{"formula": "hydrolysis of the Si–Cl bond of Si(OH)₃-Cl in water", "case": "+3 explicit H2O, pure H2O, associative", "xc": "ωB97M-V/SMD//B3LYP-D4", "remark": "this method missed its lab check", "relative electronic energy of the pre-reactive complex (separated reactants set to zero) [kJ/mol]": -42.8, "relative electronic energy of TS1 (Si–O bond forming, separated reactants = 0) [kJ/mol]": -17.4, "electronic energy of the intermediate adduct with respect to the isolated reactants [kJ/mol]": -40.2, "electronic energy ΔE of the second TS (rupture of the Si–Cl bond) measured from the separated reactants [kJ/mol]": -36.5, "product complex (PC) electronic energy relative to infinitely separated reactants [kJ/mol]": -78.2}
{"formula": "dehydrated a-SiO₂ surface carrying free OH groups (1.4 per nm²) alongside strained, exposed Si atoms", "case": "Si atom (in H5Si2; bonded to 3 H and Si) of reacted Si2H6 (split into H5Si2 (on O) and H (on Si)), θ = 0.69 nm⁻²", "xc": "PBEsol ΔSCF on r²SCAN+rVV10 geometries", "remark": "not checked against measurements; one small patch, and a learned potential made the glass; the surface is metastable, as it has a lower form; other products may be lower", "ΔBE(Si 2p3/2) vs. Si bonded to 3 H and Si in Si₂H₆(g) [eV]": -0.81}